DFT results

monoclinic hafnium oxide, complex of an Al-for-Hf substitution and a La-for-Hf substitution (Al_{Hf}–La_{Hf}), charge -2, atom: O with 1 Al at 1.83 Å, 1 Hf at 2.06 Å and 1 La at 2.30 Å, 1.8 Å from the defect by r2SCAN → ground-state Bader charge of O -1.43 e, Bader charge difference Δq of O (defective minus pristine crystal) -0.14 e